First-principles data

Calculations on the (100) surface of calcium vanadium oxide (CaV4O11) (C2/m, monoclinic) with r²SCAN yield a surface energy of 0.15 J/m2.

With a learned potential, harmonic, on a structure that the potential relaxed and DFT didn't, we obtain for ZnB2Se4 (I-4, tetragonal) a lowest optical phonon at Γ (negative if imaginary) by a learned potential of 106 cm⁻¹, a highest phonon at Γ without the LO shift by a learned potential of 626 cm⁻¹, a lowest phonon among the waves that double the cell (negative if imaginary) by a learned potential of 64 cm⁻¹, a most imaginary phonon (negative, or 0 if there is none) by a learned potential of 0 cm⁻¹, a top of the phonon spectrum by a learned potential of 675 cm⁻¹ and a mean phonon frequency by a learned potential of 290 cm⁻¹.